r2SCAN+rVV10 gives the band of the Si-C stretch of CH3 bonded to Si (mixed with the wag of SiH2 bonded to C and Ge; one mode per cell) at the reacting site after the step SiH3CH3(g) → SiH2CH3* + H* (at two bonded surface atoms (bare Ge and bare Ge)) on otherwise H-covered Si(110) (1.3 nm² cell) (remark: the product may have lower forms) a mean bond length ⟨r⟩ of the stretching bonds of 1.871 Å, an axial component of the bond's Cartesian interatomic force constant of 14.3 eV/Å² and a participation of the named motion in the band of 68 %. DD-PBE0 on HSE06 geometries gives Si on Hf's site next to interstitial H in HfZrO4 (Pc) (polar orthorhombic phase, Hf and Zr in alternate (001) planes, charge 0, spin 1/2, about C1 symmetry, nucleus: Zr with 7 O at 2.09 to 2.31 Å, 3.3 Å from the atom with the most spin) (remark: this charge is never the stable one; the isotropic part lacks core polarization) a ⁹¹Zr dipolar hyperfine term T (A∥ = a_iso + 2T) of -0.80 MHz. binary-encounter-Bethe (BEB) theory on G0W0 levels//ωB97X-D3(BJ) gives gaseous TiHF2 (name: difluorohydridotitanium) (remark: not checked against measurements) a maximum total electron-impact ionization cross section of 6.37 Å² and a peak position of the electron-impact ionization cross section of 100 eV. RPBE on r2SCAN geometries predicts that V substituting for Nb in amorphous NbN (mean over sites) (remark: not checked against measurements; a learned potential made the glass) has a site-substitution energy against elemental bulk V and Nb of 0.26 eV. r²SCAN predicts that the Ta-C pair (Ta on Ru's site and interstitial C) in Ru (P63/mmc) (96-site supercell, 3.60 Å apart, sharing 2 host neighbours, C beside 6 Ru) (remark: not checked against measurements) has a binding energy (positive for attraction) of 0.095 eV. r²SCAN gives polar orthorhombic (Pca21) ZrO2 with Al on 6.25% of the cation sites and Ta on 6.25% of the cation sites (clamped to the polar phase's (001) plane at 0% biaxial strain, in its own lowest orientation, one quasi-random Zr28Al2Ta2O64 cell) (remark: not checked against measurements) a ΔE relative to the polar Pca2_1 film of 0.0 meV per formula unit. HSE06 ΔSCF on r2SCAN geometries predicts that a Zn atom (neighbours O at 1.95, 1.99 and 2.03 Å; H at 1.65 Å; nearest metal Ga at 2.74 Å; 1.65 Å from the defect) at an O vacancy with one H 2.1 Å away (charge -1; as H on metal; the missing O was bonded to 2 Ga and 1 Zn; the metals nearest to the vacant site are Ga at 1.4 Å, Ga at 1.4 Å, Zn at 1.9 Å, Ga at 3.8 Å and In at 3.8 Å) in low-density a-InGaZnO4 model with ρ = 5.24 g·cm⁻³ (remark: not checked against measurements; a learned potential made the glass; metals trap two of the electrons, and in HSE06 such forms are almost never as stable as charge +1; without the cell's charged background, about 0.2 eV higher per unit of positive charge) has a Zn 2p XPS binding energy shift vs. the mean over Zn atoms in the defect-free film of -0.04 eV. PBEsol on HSE06 geometries predicts that a Ga dangling bond (backed by three N) with added OH (charge 0; 0.3 Å into the amorphous Al2O3 from the interface at the Ga face (0001) of Al0.25Ga0.75N; nearest its centre are O at 0.6 Å, H at 1.1 Å and Ga at 1.4 Å) in a stack of Al2O3 on (0001)-oriented Al0.25Ga0.75N (remark: atoms' shifts narrowly missed their lab check; one small model of the interface; the glass has partly ordered) has an initial-state contribution to the defect-induced Ga 2p binding-energy shift of an atom 1.4 Å from the defect's center of 0.15 eV, an initial-state contribution to the defect-induced N 1s binding-energy shift of an atom 2.5 Å from the defect's center of 0.18 eV, an initial-state contribution to the defect-induced Al 2p binding-energy shift of an atom 2.5 Å from the defect's center of -0.08 eV, an initial-state contribution to the defect-induced N 1s binding-energy shift ΔE_B of an individual atom 2.7 Å from the defect center (algebraically lower of 2 distinct shifts at that distance) of 0.06 eV, a change in N 1s binding energy on introducing the defect (initial-state model, single atom, higher in value of 2 kinds of site 2.7 Å from the defect centre) of 0.17 eV and an initial-state contribution to the defect-induced O 1s binding-energy shift of an atom 2.8 Å from the defect's center of -0.31 eV. HSE predicts that Ge dangling bond back-bonded to two Ge and one O near the HfO2/Ge(001) interface (0.4 Å into the Ge from interface 2, the lower (001) face of Ge against HfO2, total charge -1, reaction: Ge-H + H in a bond of the channel → bare Ge + H2) (remark: one path at one site in one model; the bonds that change differ from those named; may include a change elsewhere in the stack; the products have a lower arrangement; not checked against measurements) has an energy of the final state relative to the neutral dangling bond alone, H2 in the gas and an electron at the conduction edge of Ge of -0.19 eV. transition-state theory with Eckart tunneling on r2SCAN-D4//ωB97X-D3(BJ) predicts that the gas-phase ligand-exchange reaction SiH2I2 + Al(CH3)2Cl → SiHClI2 + AlH(CH3)2 (remark: not checked against measurements) has a log₁₀ of the second-order rate constant (cm³ molecule⁻¹ s⁻¹) in the infinite-pressure limit at 100 °C of -25.3, a log₁₀ of the second-order rate constant (cm³ molecule⁻¹ s⁻¹) in the infinite-pressure limit at 200 °C of -23.2, a log₁₀ of the second-order rate constant (cm³ molecule⁻¹ s⁻¹) in the infinite-pressure limit at 300 °C of -21.8 and a log₁₀ of the second-order rate constant (cm³ molecule⁻¹ s⁻¹) in the infinite-pressure limit at 400 °C of -20.7. HISS predicts that nitrogen vacancy (V_N) in the vicinity of the Si2N2O/Si(001) interface (0.2 Å into the Si from interface 1, at a site bonded to 3 Si, Fermi level at the VBM of Si, against N2 molecules) (remark: one site in one model; the defect moves or rebonds away from this site; not checked against measurements) has a ΔE_f, charge state +1 of 3.35 eV. PBEsol on r2SCAN geometries predicts that Rh vacancy (V_{Rh}) diffusion in rhodium silicide (Pnma) (self-diffusion, axes b < a < c) (remark: not checked against measurements; activation energies built on it missed their lab check) has an E_m in the (001) plane of 2.85 eV and an E_m (3D), upper bound of 3.37 eV. TASK on r2SCAN+rVV10 geometries predicts that an MFM capacitor at V = 0 (film: Pca21 HfO2 (001), both electrodes: TiN (111) with Ti termination) (8 cation planes thick, rock-salt TiN strained to fit the film, abrupt single-domain model, polarization counted from cubic fluorite, with 1/2 O removed for each outermost cation at its top interface, at the top electrode) (remark: the same calculation in r2SCAN+rVV10 missed its lab check; electrons in the film probably pin an interface's barrier; includes any change in the interface's bonding) has an electron barrier with polarization pointing away from the electrode minus that with it pointing toward the electrode of 1.27 eV. LAK on r2SCAN geometries gives Te-substituted InN (P63mc, N-site dopant fraction 2.78%, dopant density 8.9×10²⁰ cm⁻³) (periodic array of neutral dopants, at the undoped r2SCAN lattice, no spin-orbit coupling) (remark: the same calculation in HSE06 missed its lab check) a Burstein–Moss shift ΔE_BM (undoped host, rigid bands, same electron concentration) of 1.673 eV, an optical mass for the same number of electrons added to the frozen bands of the undoped host of 0.413 m_e and an unscreened intraband plasma energy ħω_p of the dopant-free host with the Fermi level rigidly shifted to the same electron density of 1.72 eV. HSE06 on r2SCAN+rVV10 geometries predicts that the polar Pca2₁ phase of HfO2 with 6.25 cat.% Ca and 12.5 cat.% Nb (stress-free, one quasi-random Hf26Nb4Ca2O64 cell, uniform polarization reversal with oxygen crossing the cation planes, through Pbcm) (remark: not checked against measurements) has a transition-state energy for polarization switching, relative to the initial polar state of 173.1 meV per formula unit. r²SCAN gives an O atom (bonded to 3 In and 1 Zn; 3.47 Å from the defect) at two interstitial H from a split H2 (charge 0; as one H on metal and a hydroxyl; the metals nearest to either H are In at 1.8 Å, Zn at 2.3 Å, Zn at 2.4 Å, In at 2.8 Å and In at 2.8 Å) in amorphous oxide of In and Zn in the atomic ratio 5:1 (remark: not checked against measurements; a learned potential made the glass; with the core hole its sign may differ) an initial-state oxygen 1s core-electron binding energy minus its mean value in the film without defects of 0.46 eV and an O 1s BE shift (initial state only, same atom, defective minus pristine) of 0.10 eV. r2SCAN+rVV10 predicts that the reaction Al-O + H2 → Al-H + H-O of one molecule with one Al-O bond in glassy Al2SiO5 (at one 1.92 Å bond picked for a low transition state, with the attacked Al bonded to 5 O, and the leaving O to 3 Al at angles of 124° and 127° to the bond) (remark: a learned potential made the glass) has a ZPE correction to the energy of the reactant complex (relative to the isolated molecule and pristine glass) of 0.11 eV, a zero-point energy correction to the transition-state energy relative to the free gas and the empty glass of 0.14 eV and a ZPE-corrected minus uncorrected reaction energy (both measured from the free gas and the empty glass) of 0.23 eV. r²SCAN predicts that t-phase Hf0.25Zr0.75O2 (P42/nmc) with 12.5% Sc (cation-site basis) and 3.12% compensating O vacancies (O-site basis) (stress-free, one quasi-random Zr21Hf7Sc4O62 cell) (remark: not checked against measurements) has a shortest pseudocubic lattice parameter of 5.079 Å, an intermediate edge length of the pseudocubic cell of 5.082 Å and a max(a_pc, b_pc, c_pc) of 5.158 Å. r2SCAN-D4/SMD//B3LYP-D4 predicts that aqueous-phase HCl attack cleaving the Mo–N linkage of the MoO2(OH)-NHMoO2OH cluster representing an oxidized molybdenum nitride surface (3 further explicit waters, etchant at 1 mol/L, its parts already together, a path on which the metal first binds the new group) (remark: this method missed its lab check; includes the metal's uptake of water; the metal may hold too few waters; forms with a further bridge, which can be much lower, were left out) has a G(reactant complex) − G(separated reactants) at 25 °C of -23.6 kJ/mol, a ΔG‡(TS1) vs. separated reactants (Mo–Cl formation, 25 °C) of -2.0 kJ/mol, a ΔG of the intermediate vs. separated reactants (bond intact, new ligand other than H2O on the metal, 25 °C) of -20.1 kJ/mol, a ΔG_TS2 (Mo-N breaking + H transfer, T = 25 °C, relative to the free reactants) of -16.2 kJ/mol and a ΔG of the product complex vs. separated reactants (25 °C) of -94.2 kJ/mol. HSE predicts that O-site C with added H close to the a-Al2O3/a-InGaZnO4 interface (3.5 Å into the amorphous InGaZnO4 from interface 2) (remark: one site in one model; one charge is only metastable; the glass itself may hold the carrier; the passivant doesn't stay bonded at the defect; includes a wider rearrangement of the stack; an unsure charge correction; this method missed its lab check) has a +5/+1 CTL referenced to the VBM of amorphous InGaZnO4 of 2.70 eV. HISS gives substitutional Ga on the Si site near the interface of Si3N4 on the polar faces of Al0.25Ga0.75N (4.0 Å into the amorphous Si3N4 from interface 1, the metal face, (0001), of Al0.25Ga0.75N against Si3N4, at a site bonded to 4 N, Fermi level at the VBM of Al0.25Ga0.75N, against α-Ga and Si) (remark: one site in one model; a hybrid's energy for a metal is a doubtful reference; not checked against measurements) a ΔE_f, charge state 0 of 4.26 eV and a ΔE_f, charge state -1 of 5.51 eV. HSE predicts that Fe_{i} in hafnium orthosilicate (I41/amd) (remark: a lower state may be missing; this method missed its lab check on levels) has a luminescence band width at room temperature for capture of a hole by the defect with charge +1 of 0.69 eV. harmonic transition-state theory on rev-vdW-DF2 gives bond scission in SiCl2I2* yielding SiClI2* + Cl* on Si-terminated HfSi(210) (axes chosen so that b < c < a) (remark: this method missed its lab check on barriers; it probably has a faster way to split) a lg(k_rev/s⁻¹) at 300 °C, site-normalised, unit coverages of 1.0 and a log10 of the reaction probability per gas-surface collision at 300 °C of 0.0. rev-vdW-DF2 gives the step Ta(N(CH3)2)5(NH3)* -> Ta(N(CH3)2)5* + NH3* on the N-terminated ε-TaN(10-11) slab (remark: this method missed its lab check) an E_TS − E_IS, with the adsorbed reactant as initial state of 0.19 eV.